First-principles data

We ran r2SCAN on r2SCAN+rVV10 geometries on one HF molecule in hydrogenated amorphous silicon, with 10% H (modelled as H12Si108) (at one cell's lowest site, centred 2.22 Å from the nearest atom of the undisturbed glass, closest contact H to H 1.47 Å) (remark: not checked against measurements; a learned potential made the glass; for the intact gas, which may also react with the glass) and found that its solution energy E_sol (gas-phase reference, negative = bound) is -0.18 eV. We ran harmonic transition-state theory on optB88-vdW//rev-vdW-DF2 on CH₃* + O* → CH₂* + OH* on Cu(111) (remark: the same calculation in rev-vdW-DF2 missed its lab check on barriers) and found that its common logarithm of the rate constant of the forward reaction in s⁻¹ per site, at 200 °C and unit coverages is 1.6, its common logarithm of the rate constant of the forward reaction in s⁻¹ per site, at 300 °C and unit coverages is 3.6, its common logarithm of the rate constant of the forward reaction in s⁻¹ per site, at 400 °C and unit coverages is 5.0 and its log10 of the reverse rate coefficient in s⁻¹ per surface site at 300 °C, for unit coverages of the reacting species is 5.1. When a C atom (in C7H9Ru; bonded to H, 2 C and Ru; one of 4 alike) of the adsorbed product of the step Ru(EtCp)2 → Ru(EtCp)* + EtCp* on Ru(0001) surface with a 1/4 ML p(2×2) oxygen adlayer in hcp hollow sites (coverage 0.99 per nm²) is calculated with r2SCAN ΔSCF on r2SCAN+rVV10 geometries (remark: its lab check passed, but had no case like this; the product may have lower forms), the C 1s core-level binding energy relative to EF (calibrated against one experimental peak) is 284.81 eV. We ran rev-vdW-DF2 on the reaction SiCl3F* → SiCl3* + F* on Si-terminated Mo5Si3(110) (remark: not checked against measurements) and found that its reaction energy relative to isolated adsorbed species, without coadsorbate interactions is -0.69 eV. When COOH(a) → CO₂(a) + H(a) on the Mo(111) facet is calculated with harmonic transition-state theory on rev-vdW-DF2 (remark: this method missed its lab check on barriers), the log10 k_fwd (s⁻¹) at 200 °C is 9.7, the log10 k_fwd (s⁻¹) at 300 °C is 10.3, the log10 k_fwd (s⁻¹) at 400 °C is 10.7 and the log10 of the reverse rate coefficient in s⁻¹ per surface site at 300 °C, for unit coverages of the reacting species is -0.1. When CHC overlayer on Co(0001) (0.85 nm² cell) is calculated with rev-vdW-DF2 (remark: not checked against measurements), the average formation energy per adsorbate with respect to CH₄ and H₂ gases, 1.2 adsorbates/nm² is 2.36 eV, the average formation energy per adsorbate with respect to CH₄ and H₂ gases, 2.4 adsorbates/nm² is 2.38 eV, the average formation energy per adsorbate with respect to CH₄ and H₂ gases, 3.5 adsorbates/nm² is 2.41 eV, the average formation energy per adsorbate with respect to CH₄ and H₂ gases, 4.7 adsorbates/nm² is 2.47 eV, the average formation energy per adsorbate with respect to CH₄ and H₂ gases, 5.9 adsorbates/nm² is 2.72 eV and the average formation energy per adsorbate with respect to CH₄ and H₂ gases, 7.1 adsorbates/nm² is 2.85 eV. We ran a mean-field microkinetic model on r2SCAN+rVV10//rev-vdW-DF2 (worse than guessing on published processes) on MoSi₂ thermal ALD with alternating MoCl₄ and SiH₂I₂ pulses, MoCl₄ first, on Si-terminated tetragonal MoSi₂(112) (doses: 10 Pa for 2 s then 100 Pa for 10 s, with 5 s purges) (remark: this model missed its lab check; some by-products' volatility is assumed; no growth of MoSi2; that may be false, as this functional puts deposition too far uphill) and found that its net areal density of Mo atoms added per cycle at 100 °C is 0.00 atoms/nm², its net areal density of Si atoms added per cycle at 100 °C is 0.00 atoms/nm², its net areal density of Mo atoms added per cycle at 200 °C is 0.00 atoms/nm², its net areal density of Si atoms added per cycle at 200 °C is 0.00 atoms/nm², its net areal density of Mo atoms added per cycle at 300 °C is 0.00 atoms/nm² and its net areal density of Si atoms added per cycle at 300 °C is 0.00 atoms/nm². When the gas-phase reaction BiCl2 → BiCl + Cl is calculated with a collision-limit estimate on PBE0-D3(BJ) (remark: not checked against measurements; spin-orbit coupling is treated only roughly), the log10 k∞ (s⁻¹), upper bound, 200 °C is -13.9, the log10 k∞ (s⁻¹), upper bound, 300 °C is -8.8 and the log10 k∞ (s⁻¹), upper bound, 400 °C is -5.3. We ran r2SCAN+rVV10//rev-vdW-DF2 on the process *cyclo-C5H5 → *CHCHCHCHCH on the Ir(111) facet (remark: the same calculation in rev-vdW-DF2 missed its lab check) and found that its energy barrier for the surface reaction from the adsorbed initial state is 1.17 eV. When a Ga atom (neighbours O at 1.80, 1.81 and 1.85 Å; nearest metal In at 2.99 Å; 2.04 Å from the defect) at an O vacancy (charge +1; the missing O was bonded to 3 In and 1 Ga; nearest metals In at 1.8 Å, Ga at 2.0 Å, In at 2.5 Å, In at 2.6 Å and Zn at 3.2 Å) in amorphous InGaZnO₄ with a low mass density of 5.53 g cm⁻³ is calculated with LAK on r2SCAN geometries (remark: a learned potential made the glass; this form is never the stable one in HSE06), the s-orbital spin population in the atom's PAW sphere is 0.032 electrons, the p-orbital spin population in the atom's PAW sphere is 0.060 electrons and the d-orbital spin population in the atom's PAW sphere is 0.015 electrons. We ran r2SCAN+rVV10 on the reaction N-H* + Si2H6 → N-SiH3* + SiH4 (first ligand exchange) on β-Si₃N₄(0001) with 6.0 surface NH₂ and 6.0 surface NH species per square nanometre (1.50 nm² cell) and found that its Bader net atomic charge on the reacting N atom, transition state is -1.84 e and its Bader net atomic charge on the reacting H atom, transition state is 0.40 e. When butyl(dimethylamino)dimethylsilane adsorbed on amorphous HfO₂ film surface with an areal OH density of 6.7/nm² (1.19 nm² cell) is calculated with transition-state theory on optB88-vdW//r2SCAN+rVV10 (remark: not checked against measurements; crowded by its periodic images; one patch of a glass that a learned potential made), the Arrhenius activation energy for molecular desorption (250 °C) is 1.37 eV, the common logarithm of k_des in s⁻¹ for the molecularly adsorbed species leaving intact at 150 °C is 4.1, the common logarithm of k_des in s⁻¹ for the molecularly adsorbed species leaving intact at 250 °C is 7.2, the common logarithm of k_des in s⁻¹ for the molecularly adsorbed species leaving intact at 350 °C is 9.3 and the common logarithm of k_des in s⁻¹ for the molecularly adsorbed species leaving intact at 450 °C is 10.8. We ran B2GP-PLYP-D3(BJ)//ωB97X-D3(BJ) on the gas-phase dissociation GeMe3(NC4H8) → GeMe3 + NC4H8 (ligand: pyrrolidino) (remark: not checked against measurements) and found that its D_0 is 3.29 eV. We ran DFT (r2SCAN) on a Zn atom (bonded to 4 O; 3.52 Å from the defect) at an O vacancy (charge +2; the missing O was bonded to 2 In, 1 Ga and 1 Zn; nearest metals Zn at 1.9 Å, Ga at 2.0 Å, In at 2.4 Å, In at 2.6 Å and Ga at 3.3 Å) in non-crystalline In–Ga–Zn oxide with [In]:[Ga]:[Zn] = 2:1:2 (remark: such values missed their lab check; a learned potential made the glass) and found that its QCC C_Q for Zn-67 is 33.5 MHz and its asymmetry parameter η of the electric field gradient tensor is 0.56. We ran r2SCAN+rVV10 on r2SCAN geometries on a single K impurity atom in a borosilicate glass of composition four B to 15 Si (charge +1, Fermi level at mid-gap, mean over cells' lowest sites) (remark: not checked against measurements; the glass is a bond-switching model) and found that its E_sol (ref. bulk K) is -2.60 eV and its insertion energy relative to an isolated K atom is -3.52 eV. When the etch step PF3(g) → F (on 2 Mg) + PF2 (on 2 Mg and 1 O) (PF3 breaking its P-F bond) on adsorbate-free MgO(100) (1.41 nm² cell) is calculated with r2SCAN+rVV10 (remark: the saddle covers only a later part of the step; the saddle may be that of another motion), the scissile F–P bond length in the transition structure is 3.39 Å. When gaseous SnCl(OH)3 (name: chlorotrihydroxotin) is calculated with binary-encounter-Bethe (BEB) theory on Hartree-Fock orbitals with an ωB97M-V threshold (remark: not checked against measurements), the maximum total electron ionization cross section σ_max is 11.0 Å² and the electron energy at the ionization cross section maximum is 84 eV. When CH2CNH adsorbed on Rh(111) is calculated with detailed balance with unit sticking on rev-vdW-DF2 (remark: this method missed its lab check on binding energies), the log10 of the desorption rate constant in s⁻¹ at 200 °C is -6.2, the log10 of the desorption rate constant in s⁻¹ at 300 °C is -2.0 and the log10 of the desorption rate constant in s⁻¹ at 400 °C is 1.0. We ran ωB97M-V//ωB97X-D3(BJ) on the gas-phase dissociative ionization e⁻ + WOCl4(NCMe) → WOCl3(NCMe)⁺ + Cl + 2 e⁻ (NCMe: acetonitrile) (remark: not checked against measurements) and found that its minimum energy thermochemically required for the reaction at 0 K is 10.04 eV. When RuAl (ruthenium monoaluminide) [No. 221] (in tension along [110], other stresses relaxed) is calculated with DFT (r2SCAN) (remark: run without spin, though a magnetic state lies lower at the highest stress), the strain energy at 15% tensile strain is 217.8 meV/atom. When H interstitial in 1:4:1 (In:Ga:Zn) amorphous In-Ga-Zn oxide (charge -1, with H bonded to Ga at 1.66 Å, Ga at 1.76 Å, and 2.27 Å from the nearest O) is calculated with DFT (r2SCAN) (remark: a learned potential made the glass; this method's wavenumbers just missed their lab check), the harmonic ν_max of H is 1763 cm⁻¹ and the net charge on H by Bader partitioning is -0.47 e. We ran rev-vdW-DF2 on iPr-dad adsorbed on Co/Si-terminated CoSi2(110) (iPr-dad: 1,4-diisopropyl-1,4-diazabutadiene) and found that its ΔZPE_ads is 0.06 eV, its net Bader charge of the adsorbate is -1.40 e, its ΔΦ upon adsorption (1 adsorbate per 1.62 nm²) is -0.94 eV and its highest harmonic wavenumber of the adsorbate is 3047 cm⁻¹. When Pt_W in WSi₂ (tungsten silicide) [No. 139] is calculated with optB86b-vdW on r2SCAN geometries (remark: not checked against measurements; may not be converged with the cell's size), the dissolution energy of Pt with elemental bulk Pt and W as reference states is 1.85 eV. When gaseous AlMePh (name: methyl(phenyl)aluminium) is calculated with binary-encounter-Bethe (BEB) theory on Hartree-Fock orbitals with an ωB97M-V threshold (remark: not checked against measurements), the maximum total electron ionization cross section σ_max is 19.0 Å² and the electron energy at the ionization cross section maximum is 68 eV. When the reaction Hf(NMe2)4 → Hf(NMe2)3* + NMe2* (Hf(NMe2)4 = tetrakis(dimethylamido)hafnium) at a full inhibitor layer of acetic acid (bound by AcOH + OH* → C2H3O2* + H2O; 4.1 per nm²) on Mo native oxide, modeled as a-MoO₃ with 4.1 OH/nm² (1.46 nm² cell) is calculated with HSE06-D3(BJ)//r2SCAN+rVV10 (remark: not checked against measurements; a structure isn't fully relaxed; one patch of a glass that a learned potential made; other bonds change too; the reference layer relaxed to a lower form), the ΔE_rxn (separated reactants → adsorbed products) is -0.84 eV. We ran rev-vdW-DF2 on the SiHCH₃ adsorbate on a Sc/Si-terminated ScSi(010) slab (bulk axes c < a < b) and found that its d_min(Si_ads-Si_surf) is 2.38 Å, its shortest Si–Sc bond length between adsorbate and surface is 2.77 Å, its shortest H–Sc bond length between adsorbate and surface is 2.05 Å, its max. C-H bond length (adsorbate) is 1.11 Å, its C–Si bond length in the adsorbate is 1.95 Å and its Si–H bond length in the adsorbate is 1.60 Å. We ran PBE0-D3(BJ)//ωB97X-D3(BJ) on the gas-phase dissociative electron attachment e⁻ + In(C5Me5) → In⁻ + C5Me5 (remark: not checked against measurements; an atom's spin-orbit lowering may be too small) and found that its minimum energy thermochemically required for the reaction at 0 K is 2.38 eV. We ran rev-vdW-DF2 on CH₃* → CH₂* + H* on Si-terminated HfSi(210) (b < c < a) (remark: this method missed its lab check) and found that its energy barrier for the surface reaction from the adsorbed initial state is 0.82 eV. When Taᵢ in cubic gallium monophosphide is calculated with DFT (r2SCAN) (remark: the spin is unsure; a lower state may be missing), the number of unpaired electrons (q = +4) is 1, the number of unpaired electrons (q = +3) is 0.0, the number of unpaired electrons (q = +2) is 3, the number of unpaired electrons (q = +1) is 2, the number of unpaired electrons (q = 0) is 1 and the number of unpaired electrons (q = -1) is 0.0. We ran r2SCAN+rVV10 on lone aluminum atom on a free-standing one-layer 1T-TiS₂ membrane with one missing S atom in the top face (where it lands from above, in a periodic sheet of 47 atoms) and found that its φ on the metal-atom side is 5.42 eV. We ran scalar-relativistic r2SCAN on an isolated pair of neutral Ni and Se atoms (lowest electronic state found, head-on collision, by centre-of-mass energy) (remark: not checked against measurements) and found that its classical turning point at 1 eV is 1.601 Å, its classical turning point at 3 eV is 1.540 Å, its classical turning point at 10 eV is 1.407 Å, its classical turning point at 30 eV is 1.224 Å, its classical turning point at 100 eV is 0.994 Å and its classical turning point at 300 eV is 0.790 Å. We ran ωB97M-V/SMD//B3LYP-D4 on the aqueous-phase reaction in which peroxyacetic acid oxidizes the Si–H bond of the silicon model cluster Si(SiH₃)F₂–H (3 further explicit waters, etchant at 1 mol/L, multistep oxidation) (remark: this method missed its lab check) and found that its electronic energy change on forming the reactant complex from the isolated reactants is -33.3 kJ mol⁻¹, its ΔE_elec of TS1 (Si–O formation, H transfer) vs. separated reactants is -18.2 kJ mol⁻¹, its Eel(adduct intermediate) − Eel(separated reactants) is -29.3 kJ mol⁻¹, its electronic energy of the second transition state relative to the separated reactants (H-O forms, Si-H breaks, O-O breaks and H transfer) is 23.1 kJ/mol and its electronic energy of the product complex relative to the isolated reactants is -506.4 kJ mol⁻¹.